Zn3S2Te (space group No. 186)
functional: Stillinger-Weber (force field)
bulk modulus K: 106 GPa

CuPt2Hf (space group No. 59)
functional: r2SCAN meta-GGA
cell parameter a: 4.575 angstrom
unit-cell parameter b: 5.582 angstrom
lattice constant c: 4.841 angstrom
mass density: 16.98 g/cm³
⟨dNN⟩: 2.729 angstrom
minimum atomic pair distance r_min: 2.721 angstrom

V4CaO10 (space group No. 6), Zr atom occupying a vanadium lattice site (Zr_V) (site 1 of 4), substitution level 1/8
functional: HSE12s
remark: doubtful: the result may have an error that comes from the set-up or the analysis
total magnetization of the cell: 1 μB

BiCu4Mg (space group No. 216), Mn atom occupying a Cu lattice site (Mn_Cu), substitution level 1/16
functional: HSE06 hybrid DFT
degree of spin polarisation around EF: 2.16 %
total magnetization of the cell: 4.597 μB
largest atomic spin magnetic moment: 4.414 μB

Ga2Ni2YMg (space group No. 164)
functional: SevenNet-l3i5 (machine-learned potential)
bulk modulus K: 99 GPa

PoHgSe2 (space group No. 12), 2D sheet, N = 3 layers
functional: r²SCAN+D3(BJ)
electron band mass: 0.33 m_0

WAl12 (space group Im-3), Rh substituting for W, 1 in 4
functional: PET-OMat-S (machine-learned potential)
substitution energy E_sub: -1.20 eV

Zn5Pd4Hf (space group No. 123), (1 1 0) slab, 8.7 Å thick
functional: HSE12
computed band gap: 0.00 eV